Formula; Symmetry; System; Functional; Remark; Result
aluminum nitride; -; Ta_Al, defect charge +1, spin moment 1 μB, 1×10²⁰ defects per cm³, phonon-electron scattering not included; PBEsol (partly with r2SCAN force constants) + T-matrix and Boltzmann transport; "the same calculation in r2SCAN missed its lab check on dopants that give free carriers; the defect's scattering is probably a little low; leaves out scattering by the defect's spin or reorientation; from a small supercell, whose images affect the defect strongly; the force constants are rough; sensitive to a small gap between the defect's levels"; "mean phonon scattering rate at 2 THz due solely to defect-induced IFC changes 1.2 ns⁻¹; mean phonon scattering rate at 3 THz due solely to defect-induced IFC changes 8.2 ns⁻¹; mean phonon scattering rate at 4 THz due solely to defect-induced IFC changes 50 ns⁻¹; mean phonon scattering rate at 6 THz due solely to defect-induced IFC changes 140 ns⁻¹; mean phonon scattering rate at 8 THz due solely to defect-induced IFC changes 81 ns⁻¹; mean phonon scattering rate at 12 THz due solely to defect-induced IFC changes 67 ns⁻¹"
the gas-phase oxidative addition NiCl2 + CH3CH2I → Ni(C2H5)Cl2I; -; -; r2SCAN-D4//ωB97X-D3(BJ); "the same calculation in ωB97M-V missed its lab check on transition metals' reaction enthalpies; spin-contaminated; a ground state's spin is unsure; a species has a lower, rearranged form"; ΔH_rxn at 298 K 34.3 kJ mol⁻¹
cubic tungsten; Im-3m; vacancy-assisted K migration, on the W sublattice, in a pair with one W vacancy; r2SCAN meta-GGA; -; "Bader charge on K at the saddle point 0.43 e; local magnetic moment on K in the transition state 0 Bohr magnetons; relaxation volume ΔV_rel at the transition state 1.6 Å^3; minimum K-W distance at the transition state 2.75 angstrom"
amorphous mixed oxide of indium, gallium and zinc in the atomic proportions 2:1:3; -; "In atom (bonded to 6 O; 3.72 Å from the defect) at interstitial H (charge -1; as a hydroxyl; nearest metals Zn at 2.5 Å, Zn at 2.6 Å, Zn at 2.6 Å, Ga at 2.7 Å and In at 2.7 Å)"; HSE06 on r2SCAN geometries; "such values missed their lab check, which had only other elements; a learned potential made the glass; it may ionize in a larger cell; metals trap two of the electrons, and in HSE06 such forms are almost never as stable as charge +1"; ¹¹⁵In C_Q -221 MHz
O interstitial near the amorphous HfO2/amorphous Al2O3 interface; -; 0.9 Å into the amorphous HfO2 from interface 1, bonded to 1 Hf + 1 O at charge +2, bonded to 2 Al + 1 Hf at charge -2, Fermi level at the VBM of amorphous HfO2, against O2 molecules; HSE06 hybrid DFT; "one site in one model; not converged with the cell's size; its depth differs with its charge; not checked against measurements"; "formation energy (q = -1) 3.08 eV; formation energy (q = -2) 4.33 eV"
4H-silicon carbide; -; K_Si, 4H polytype, quasi-cubic (k) Si site, charge state +1, 2 unpaired electrons, no free-carrier scattering, 1×10²⁰ cm⁻³, 300 K, RTA; r2SCAN + T-matrix and Boltzmann transport; "this method missed its lab check on dopants that give free carriers; the defect's scattering is probably a little low; leaves out scattering by the defect's spin or reorientation"; "phonon frequency at 50% cumulative lattice thermal conductivity 2.6 THz; mean free path below which phonons carry 50% of the heat 1300 nm"
Ge4SeS3; P-1; Ba on Ge's site, an ordered alloy, on the 2i site with 3 S neighbours at a mean 2.44 Å; DD-RSH-CAM; -; "nearest-neighbor Ba-S distance (charge state 0) 3.00 angstrom; off-center displacement of Ba (charge state 0) 0.49 angstrom"
decomposition of MoF5* to MoF4* + F* over silicon-terminated tetragonal MoSi2(112) with preadsorbed iodine (5.6 atoms/nm²); -; supercell area of 1.24 nm²; harmonic transition-state theory on r2SCAN+rVV10//rev-vdW-DF2; "the same calculation in rev-vdW-DF2 missed its lab check on clean surfaces' barriers; the surface itself rearranges; the layer rearranges into a higher form than its reference, and a lower one may exist; the search may have missed a lower arrangement of the layer; may be too fast, as any rise to the separated fragments isn't counted; further bonds break past the saddle"; "decadic logarithm of the forward rate coefficient in s⁻¹ at 200 °C 6.0; decadic logarithm of the forward rate coefficient in s⁻¹ at 300 °C 7.0; decadic logarithm of the forward rate coefficient in s⁻¹ at 400 °C 7.6; log10 of the reactive sticking probability at 300 °C, assuming no blocking by the layer 0.0"
β-Si3N4(10-10) with 4.5 NH2 and 4.5 NH per nm²; -; "etch step (*N)2SiF2 + HF(g) + HF(g) → (*N)SiF3 + *NH + HF(g) (HF breaking the Si-N back bond, with a second HF as the proton's relay; once the site has reacted with 1 HF), 1.32 nm² cell"; r2SCAN+rVV10; so low a frequency is only rough; TS imaginary frequency (lower bound) 193 cm⁻¹
a-Ga2O3; -; "O atom (bonded to 3 Ga; 3.48 Å from the defect) at an O vacancy (charge +2; the missing O was bonded to 3 Ga; nearest metals Ga at 1.9 Å, Ga at 2.4 Å, Ga at 2.7 Å, Ga at 3.0 Å and Ga at 3.2 Å)"; r2SCAN meta-GGA; "not checked against measurements; a learned potential made the glass; without the cell's charged background, about 0.2 eV higher per unit of positive charge; with the core hole its sign may differ"; "O 1s binding energy shift without final-state effects, relative to the O average in the defect-free film 0.26 eV; initial-state oxygen 1s core-electron binding energy minus that of the same atom without the defect -0.42 eV"
zircon-type hafnium silicate; -; Ti_Hf-P_Si pair, charge -2, spin 1/2, about C1 symmetry, nucleus: O with 1 P at 1.56 Å and 1 Hf at 2.07 Å, 2.75 Å from the atom with the most spin; PBEsol on HSE06 geometries; -; "¹⁷O Fermi contact term -14.3 MHz; anisotropic part b of the ¹⁷O hyperfine interaction (A∥ = a_iso + 2b) -2.41 MHz; e²qQ/h for ¹⁷O -5.28 MHz; Voronoi spin population of the atom 0.020 electrons"
the transition state of the gas-phase silylation Co(acac)2 + SiH2Cl2 → Co(SiHCl2)(acac) + Hacac; -; "quartet path; Hacac: acetylacetone (enol), acac: acetylacetonate"; ωB97X-D3(BJ); -; "imaginary frequency ν‡ (absolute value) 1260 cm⁻¹; additional inter-reactant Co–H bond distance 1.81 angstrom; Mayer bond order of the additional Co–H bond between the two reactants 0.20; sum of Hirshfeld charges on the atoms of the first reactant 0.09 e; spin density summed over the first reactant's atoms 2.90"
magnesium oxide; -; Li_Mg-B_Mg pair, lowest-energy structure taken separately for each charge; DD-r2SCAN; "the supercell may bias an open shell's anisotropy; not checked against measurements"; "algebraically smallest eigenvalue of Pij, the elastic dipole tensor, in the +1 charge state with EF at the valence-band edge (positive if the crystal expands) -1.1 eV; intermediate principal value of the elastic dipole tensor (positive = expansive) for charge state +1, Fermi level at the VBM -0.1 eV; largest principal value of the elastic dipole tensor in charge state +1 with the Fermi level at the VBM (positive for lattice expansion) 7.2 eV"
interstitial H near the Al2O3/Si(001) interface; -; 0.0 Å into the amorphous Al2O3 from interface 2, the lower (001) face of Si against Al2O3, bonded to 1 Si at charge +1, bonded to 1 Si at charge -1; r2SCAN meta-GGA; "one site in one model; one charge is only metastable; the same calculation in HSE06 missed its lab check"; (+1/-1) charge transition level above the Si VBM -0.02 eV
the reaction Hf(cyclo[CCHCHCHCH])(CH3)2(Cp)* → Hf(CH3)2(Cp)* + cyclo[CCHCHCHCH]* on Hf/N-terminated HfN(100); -; -; RPBE//rev-vdW-DF2; a much lower path may exist; forward barrier Ea,fwd, referenced to the adsorbed reactant 1.93 eV
hexagonal Ta2AlC; P6_3/mmc; one B atom captured by the C monovacancy, B with 6 Ta neighbors, incl. vacancy formation, μ_B from α-B, μ_C from elemental C; r2SCAN+rVV10 on rescaled r2SCAN geometries; not checked against measurements; heat of solution without zero-point correction 0.12 eV
reaction Ru(PhEt)(chd)* → Ru(chd)* + PhEt* on Ru(10-15) precovered with 5.9 CO per nm²; -; 1.69 nm² cell, PhEt: ethylbenzene, chd: 1,3-cyclohexadiene; RPBE//rev-vdW-DF2; "a bond is so stretched that an adsorbate may be little more than its pieces; an adsorbate's ring lies on the surface, and has nearly left its metal; the reactant is unbound in this method, so this means little"; forward barrier Ea,fwd, referenced to the adsorbed reactant 0.01 eV
gas-phase dissociative ionization e⁻ + LaH(NEtMe)2 → LaH(NEtMe) + NEtMe⁺ (rearranged) + 2 e⁻; -; -; B2GP-PLYP-D3(BJ)//ωB97X-D3(BJ); not checked against measurements; thermodynamic threshold (T = 0 K) 8.76 eV
CH3-treated C dangling bond (Si3 back-bonded) near the SiO2/4H-SiC interface on the polar faces; -; depth 0.9 Å in the 4H-SiC, SiO2 on C-face (000-1), interface 2; r2SCAN meta-GGA; "one site in one model; shallow levels aren't counted; a lower structure may be missing; its depth differs with its charge"; charge state stable throughout the bandgap of 4H-SiC 0.00 e
corundum (aluminum oxide); -; H_i-Ga_Al pair, net spin moment: 0 μB for charge -1, 1 μB for charge -2; HISS; "from an extrapolated curve; such values missed their lab check"; "E(q = -2, Req of q = -1) − E(q = -2, Req of q = -2) 1.91 eV; SHR in charge state -2, from the geometry of charge state -1 35"
amorphous GaZnO_x (Ga/Zn = 2/1); -; "O atom (of a hydroxyl; neighbours Ga at 1.93 Å (which has 5 O), Zn at 2.08 Å (5 O), Zn at 2.16 Å (5 O); H at 0.973 Å; 0.97 Å from the defect) at interstitial H (charge +1; as a hydroxyl; nearest metals Zn at 2.4 Å, Ga at 2.4 Å, Ga at 2.5 Å, Zn at 2.6 Å and Ga at 2.7 Å)"; LAK ΔSCF on r2SCAN geometries; "a learned potential made the glass; without the cell's charged background, about 0.2 eV higher per unit of positive charge"; O 1s core-level binding energy shift relative to the O average in the defect-free film 1.42 eV
dissociation of adsorbed Zn(C2H5)(dmap) into adsorbed Zn(C2H5) and adsorbed dmap on Ni(111); -; dmap: 1-dimethylamino-2-propoxide; harmonic transition-state theory on rev-vdW-DF2; this method missed its lab check on barriers; "decadic logarithm of the forward rate coefficient in s⁻¹ at 200 °C 10.6; decadic logarithm of the forward rate coefficient in s⁻¹ at 300 °C 11.0; decadic logarithm of the forward rate coefficient in s⁻¹ at 400 °C 11.3; log10 of the reverse rate coefficient in s⁻¹ per surface site at 300 °C, for unit coverages of the reacting species 7.5; log10 of the fraction of gas-phase collisions with the surface that lead to reaction at 300 °C 0.0"
clean Y2O3(111) (bixbyite, space group Ia-3); -; C atom (bonded to H and 2 O, and to O of the surface) of intact adsorbed HCOOH, areal coverage of 0.52 per square nanometer; r2SCAN on r2SCAN+rVV10 geometries; at best metastable, as a reacted form is lower; "Bader atomic charge q(C) in the electronic ground state 1.57 e; net Bader charge of the core-ionized carbon atom, core-hole charge included 0.45 e; extra electrons in the adsorbate's Bader volumes with the core hole relative to the ground state (overestimate of charge transfer) 0.66"
silicon; -; Si_i-Bi_Si pair, charge 0, spin 1/2, about Cs symmetry, nucleus: Si with 4 Si at 2.35 to 2.43 Å, 3.24 Å from the atom with the most spin, mean of 2 alike; DD-PBE0 on HSE06 geometries; the isotropic part lacks core polarization; "isotropic hyperfine constant a(²⁹Si) -79.4 MHz; anisotropic ²⁹Si hyperfine constant b (A∥ = a + 2b) -1.56 MHz"